Computed values

W substituting for Al (WAl) in zinc-blende AlP (q = +1, 2 unpaired spins) was studied in PBEsol (partly with r2SCAN force constants) + T-matrix (remark: not checked against measurements; the defect's scattering is probably a little low; a charged defect's resonance can depend on the cell's size; leaves out scattering by the defect's spin or reorientation), where its ν_res, lowest resonant scattering frequency of phonons, sharp or broad, from phase shifts equals 2.2 THz.

Within one-shot HSE06 on r2SCAN+rVV10 orbitals and geometries, a free-standing (111) film of 6 cation layers cut from polar orthorhombic (Pca21) Hf0.5Zr0.5O2 (polar axis c, Hf and Zr in alternate planes, 1×2 cell, with 2 × (OH⁻ added on the positive face and H⁺ added on the negative face), doped with 1 Si for Hf per 91 Å² cell, dopants in the outermost cation layer at the polarization's negative face) (remark: not checked against measurements; sensitive to the arrangement of H; the k-mesh can miss a band edge) is found to have an ionisation energy E_I on the P+ side of 7.35 eV, an ionization energy of the negative polar surface of 7.02 eV, an electron affinity of the positive polar surface of 2.02 eV, an EA (negative polar face) of 1.68 eV and a calculated E_gap (counting any surface states) of 5.3 eV.

A H–C defect pair (H(i)–C(O)) in c-In2O3 (total spin moment of 1 μB in the +2 charge state and 0 μB in the +1 charge state) was studied in r2SCAN (remark: it has rearranged away from the named sites; one charge is never the lowest (negative U); such barriers missed their lab check, and real ones can be far lower), where its electron capture barrier E_b (classical, CCD, initial charge state q = +2) equals 0.12 eV.

In on Hf's site next to Sn on Hf's site in monoclinic HfO2 (P21/c) (charge 0, spin 1/2, about C1 symmetry, nucleus: Hf with 7 O at 2.04 to 2.22 Å, 2.22 Å from the atom with the most spin) was studied in PBEsol on HSE06 geometries (remark: a lower, rearranged state exists; the isotropic part lacks core polarization), where its Hf-177 isotropic HFCC equals -11.3 MHz and its dipolar ¹⁷⁷Hf hyperfine coupling constant T (A∥ = a_iso + 2T) equals -0.37 MHz.

Within r2SCAN+rVV10, the reaction O-H* + Si2Cl6 → O-Si(SiCl3)Cl2* + HCl (first ligand exchange; SiCl3 = trichlorosilyl) on monoclinic ZrO2(-111) bearing 2.3 terminal OH, 2.3 bridging OH and 2.3 H2O per nm² (hydroxylated) (A_cell = 1.33 nm²) (remark: this method missed its lab check on barriers; a higher saddle may lie on the way; other bonds change too; the saddle covers only a later part of the step) is found to have an energy barrier from the path's initial state of 0.33 eV, a relative energy of the TS (separated reactants = 0) of -1.29 eV and an overall barrier E_b (biggest climb from any state to a downstream state, up to and including desorption) of 0.86 eV.

Within r2SCAN+rVV10, the band of the skeletal bend at N bonded to two C and Si (the highest in wavenumber of 3 such; one mode per cell) at the reacting site before the step O-SiH2(NEt2)* + H2O → O-SiH2(OH)* + HNEt2 (earlier: SiH2(NEt2)2 binds at O-H and loses NEt2 as HNEt2) on amorphous InGaZnO4 with 6.9 OH per nm² (1.2 nm² cell) (remark: such values missed their lab check in r2SCAN+rVV10; one small patch, and a learned potential made the glass) is found to have a harmonic frequency of 496 cm-1 and a harmonic band position after H → D exchange of 445 cm-1.

A Cd–Cd defect pair (CdGa–CdGa) in GaN (charge +1, spin 3/2, about C1 symmetry, nucleus: N with 2 Ga at 1.90 to 1.91 Å and 2 Cd at 2.14 to 2.17 Å, with the most spin) was studied in PBEsol on HSE06 geometries, where its isotropic part of the nitrogen-14 hyperfine tensor equals 4.22 MHz, its axial part b of the ¹⁴N hyperfine interaction (A∥ = a_iso + 2b) equals 3.92 MHz, its C_Q(¹⁴N) equals 1.11 MHz and its net spin within the atom's Voronoi cell equals 0.440 electrons.

An O atom (bonded to 1 In and 3 Zn; 3.05 Å from the defect) at an O vacancy holding one H (charge +1; as H on metal; the missing O was bonded to 1 In and 2 Zn; nearest metals Zn at 1.8 Å, In at 2.1 Å, Zn at 2.4 Å, Zn at 3.4 Å and Zn at 3.5 Å) in amorphous In-Zn oxide (In:Zn = 1:1) was studied in r2SCAN (remark: such values missed their lab check; a learned potential made the glass; the structure isn't a minimum in HSE06), where its NQCC C_Q for ¹⁷O equals -1.20 MHz and its η (EFG) equals 0.25.

Within ωB97X-D3(BJ), the gas-phase pre-insertion complex of RuCl2(CO)3 and SiCl2 leading to Ru(SiCl3)Cl(CO)3 (S = 0) is found to have a molar entropy at 298 K and 1 bar referenced to the isolated reactants of -187.2 J/(mol K), a length of the additional Ru-Cl bond between the two reactants of 2.43 Å, an order of the additional ruthenium-chlorine bond between the two reacting species from Mayer analysis of 0.59 and a Σq_Hirshfeld (atoms of reactant 1) of 0.13 e.

Within r2SCAN + defect scattering theory, a vacancy–N defect pair (V(Al)–N(i)) in WAl5 (P6322) (Al vacancy at the 6g site) (remark: not checked against measurements; only the initial slope, as a whole at.% may add far less; may not be converged with the cell's size; probably only metastable against splitting into two defects) is found to have an isotropic average of the dilute-limit defect resistivity per at.% of 28.8 μΩ cm per at.%, a dilute-limit defect resistivity per at.% for current along a of 28.0 μΩ cm per at.% and an out-of-plane (c-axis) residual resistivity per at.%, dilute limit of 30.5 μΩ cm per at.%.

a shorted metal-ferroelectric-metal structure of Pca2_1 Hf0.5Zr0.5O2(001) with Ti-terminated TiN(111) as top and bottom electrodes (8 cation planes thick, ordered alloy, rock-salt TiN strained to fit the film, abrupt single-domain model, polarization counted from cubic fluorite, with Hf in place of all the outermost cations at its top interface, polarized away from the top interface) was studied in RPBE on r2SCAN+rVV10 geometries (remark: not checked against measurements; the film became distorted at an interface), where its E_⊥ in the film (normal to the film plane, negative if opposing P) equals -2.3 MV/cm.

gaseous GaI (name: gallium monoiodide) was studied in binary-encounter-Bethe (BEB) theory on G0W0 levels//ωB97X-D3(BJ) (remark: not checked against measurements), where its peak position of the electron-impact ionization cross section equals 53 eV.

the gas-phase insertion reaction of SiF2 with RuF5 giving Ru(SiF3)F4 was studied in ωB97X-D3(BJ), where its R_Ru–F (reacting bond in reactant 1) equals 1.83 Å, its Mayer bond order in reactant 1 of the Ru–F bond involved in the reaction equals 0.89 and its q(Ru) (Hirshfeld, reactant 1) equals 1.02 e.

Within RPBE, Co interface diffusion at the Cu(111) ∥ α-quartz SiO2(0001) CSL interface (O-terminated) (lattices matched 4:1 by surface cells, in-plane rotation 0°, SiO2 lattice strained to fit by 2.8% and 2.8%) (remark: the same calculation in r2SCAN missed its lab check; an idealized interface) is found to have an energy of Co in the substitutional position above its ground-state configuration there of 0.00 eV, a substitutional cobalt–copper vacancy pair energy relative to the most stable cobalt state there of 0.36 eV and a Co interstitial(cy) energy relative to the Co ground-state configuration there of 0.86 eV.

An ordered alloy with P on 1 of 16 Mo sites in Mo (Im-3m) (charge-neutral Mo15P cell with Pm-3m symmetry, uniaxial tensile loading along [100], all other stress components relaxed to zero) was studied in r2SCAN, where its stored elastic energy at 15% elongation equals 230.3 meV/atom.

Within HSE06, an Y–Si defect pair (YAl–SiAl) in AlN (lowest-energy structure taken separately for each charge) (remark: not checked against measurements) is found to have a relaxation volume in charge state 0 of 10.6 Å3, a dE_f/dε for biaxial strain in the (001) plane, tension positive, q = 0 of -224 meV/%, a minimum ∂E_form/∂ε over orientations, uniaxial tension along [100] with lateral relaxation, charge state 0 of -98 meV/% and a strain derivative of the defect formation energy for uniaxial stress along [100] (tensile strain positive), charge state 0, maximum over defect orientations of -51 meV/%.

Within rev-vdW-DF2, CHCHCH* on NiSi(010) (Ni/Si termination, cell with b < a < c) (remark: this method missed its lab check) is found to have a formation energy relative to CH4(g) and H2(g) of 2.72 eV.

A Ga atom (neighbours O at 1.91, 1.94, 2.01 and 2.08 Å; H at 1.55 Å; nearest metal In at 3.04 Å; 1.55 Å from the defect) at interstitial H (charge -1; as H on metal; nearest metals Ga at 1.6 Å, In at 2.8 Å, In at 3.1 Å, In at 3.3 Å and Ga at 3.3 Å) in amorphous oxide with a metal composition of In:Ga:Zn = 4:1:1 was studied in LAK ΔSCF on r2SCAN geometries (remark: not checked against measurements; a learned potential made the glass; usually not the lowest form at this charge; without the cell's charged background, about 0.2 eV higher per unit of positive charge), where its ΔE_B(Ga 2p) with respect to the pristine-film Ga average equals -0.68 eV.

Within r2SCAN, Sn (I41/amd) (β-Sn structure, uniaxial tension along [100], other stress components relaxed) (remark: this method missed its lab check; the functionals may not fail in the same way) is found to have an ideal strength normalized by Young's modulus of 0.056.

An O atom (neighbours Ga at 1.86 Å (which has 4 O), Ga at 2.06 Å (6 O), In at 2.20 Å (5 O), In at 2.23 Å (5 O)) in amorphous In-Ga-Zn oxide (In:Ga:Zn = 2:3:1) (defect-free, quenched sample 4, 1 eV broadening, energy scale calibrated to ZnO's measured peak) was studied in r2SCAN with half a core hole (remark: such values missed their lab check; a learned potential made the glass), where its leading-edge position of the O K-edge XAS at σ_abs = 0.25 Mb equals 532.24 eV, its O K-edge XAS centroid (528–548 eV) equals 538.89 eV, its photon energy of the 1st of 3 absorption maxima at the oxygen K edge equals 533.8 eV, its position of the 2nd of 3 oxygen K-edge absorption peaks equals 537.5 eV and its O K-edge photoabsorption peak location (no. 3 of 3) equals 539.6 eV.

Within r2SCAN+rVV10, a substrate-free HfO2 film 6 cation layers thick, cut parallel to the (101) plane of the tetragonal P42/nmc crystal (a × b × c = 3.6 × 3.6 × 5.2 Å for indexing, unterminated, 1 Y_Hf and 1 H_i in a 45 Å² surface cell, dopants in the surface-most cation layer) (remark: not checked against measurements; the doped film is only metastable) is found to have an average change in bond vectors upon doping, cation layer 1 counted from the surface near the dopants of 0.23 Å, an average change in bond vectors upon doping, cation layer 2 counted from the surface near the dopants of 0.12 Å, an average change in bond vectors upon doping, cation layer 3 counted from the surface near the dopants of 0.05 Å, an average change in bond vectors upon doping, cation layer 4 counted from the surface near the dopants of 0.02 Å, an average change in bond vectors upon doping, cation layer 5 counted from the surface near the dopants of 0.01 Å and an average change in bond vectors upon doping, cation layer 6 counted from the surface near the dopants of 0.01 Å.

Within LAK on r2SCAN geometries, an O atom (bonded to 1 In and 2 Ga; 3.13 Å from the defect) at interstitial H (charge -1; as a hydroxyl; nearest metals Ga at 2.5 Å, In at 2.7 Å, Ga at 2.7 Å, Ga at 2.9 Å and Ga at 2.9 Å) in amorphous In-Ga oxide (In:Ga = 1:5) (remark: such values missed their lab check; a learned potential made the glass; metals trap two of the electrons, and in HSE06 such forms are almost never as stable as charge +1) is found to have a NQCC C_Q for ¹⁷O of 4.81 MHz.

a single P adatom on monolayer 1T-ZrS2 was studied in rev-vdW-DF2 (remark: the same calculation in r2SCAN+rVV10 missed its lab check on barriers), where its lowest hopping diffusion barrier equals 0.330 eV.

a shorted capacitor of polar (Pca21) Hf0.5Zr0.5O2 (001) on Ti-ended TiN(111) and under Ta(110) (8 cation planes thick, ordered alloy, rock-salt TiN and bcc Ta strained to fit the film, abrupt single-domain model, polarization counted from cubic fluorite, at the bottom electrode) was studied in RPBE on r2SCAN+rVV10 geometries (remark: the same calculation in r2SCAN+rVV10 missed its lab check; includes any change in the interface's bonding), where its Δφ_Bn on switching P from pointing toward the electrode to pointing away from it equals 0.54 eV.

Within RPBE//rev-vdW-DF2, the elementary step Ta(CH3)3Cl2* → Ta(CH2)(CH3)2Cl2* + H* on the Si termination of TaSi2(10-12) at 6.5 nm⁻² I precoverage (slab cell with a surface area of 1.53 nm²) (remark: the surface itself rearranges; an adsorbed state may be short-lived; the layer rearranges into a higher form than its reference, and a lower one may exist; the search may have missed a lower arrangement of the layer; the reactant is unbound in this method, so this means little) is found to have an energy barrier for the surface reaction from the adsorbed initial state of 3.67 eV.

the transition state for gas-phase ligand exchange between SnH3Cl and AlH3 to give SnH4 and AlH2Cl (along the singlet reaction coordinate) was studied in ωB97X-D3(BJ), where its distance between the Sn and Cl atoms of the bond being broken equals 2.58 Å, its bond order (Mayer) of the Sn–Cl bond undergoing cleavage equals 0.49, its distance between the Al and H atoms of the bond being broken equals 1.66 Å, its bond order (Mayer) of the Al–H bond undergoing cleavage equals 0.56, its Sn-H distance (forming bond) equals 2.03 Å and its Sn–H Mayer bond order (forming bond) equals 0.36.

a lone Na ad-atom on Al(111) was studied in r2SCAN+rVV10 (remark: this method missed its lab check on metal adatoms), where its adsorption energy relative to the free atom (negative = bound) equals -1.576 eV.

Within r2SCAN, a Pt atom (bonded to 1 N at 1.96 Å, 7 Pt at 2.71 to 2.83 Å and 1 Hf at 3.50 Å; bonded to the added N; in the electrode's outer plane) at interstitial N (0.9 Å outside the electrode's outer plane) in a stack of amorphous HfO2 MIM capacitor with Pt(111) electrodes (remark: one small model of the interface; the stack has a lower, rebuilt form) is found to have a ground-state Bader charge of Pt of 0.18 e.

A Te–Se defect pair (TeSi–SeSi) in Si (total spin moment of 0 μB in the +2 charge state and 1 μB in the +1 charge state) was studied in DD-r2SCAN (remark: such barriers missed their lab check, and real ones can be far lower), where its electron capture barrier from Marcus theory (initial charge state +2) equals 1.12 eV.

Hf(MeCp)2(NH2) adsorbed on Hf/N-terminated HfN(100) was studied in rev-vdW-DF2, where its longest C-C bond length in the adsorbate equals 1.49 Å and its d(Hf–N) in the adsorbate equals 2.28 Å.

Br on O's site in alpha-quartz GeO2 (P3121) was studied in DD-RSH-CAM (remark: the carriers may be the host's own; a charge may not be stable; the host's gap may be too wide; this method missed its lab check), where its (+3/+1) level relative to the valence band maximum equals 2.21 eV and its (+3/+1) level's depth below the conduction band minimum equals 6.17 eV.

Within PBEsol on HSE06 geometries, a P–F defect pair (PSi–FO) in HfSiO4 (I41/amd) (charge +1, spin 1/2, about Cs symmetry, nucleus: F with 2 Hf at 2.08 to 2.22 Å and 1 O at 2.38 Å, part of the defect, 2.62 Å from the atom with the most spin) (remark: this charge is never the stable one; in a test radical the isotropic part was over 25% off the all-electron value) is found to have a Fermi contact hyperfine constant for ¹⁹F of 2.15 MHz and an anisotropic hf coupling A_aniso of ¹⁹F (A∥ = A_iso + 2A_aniso) of 2.52 MHz.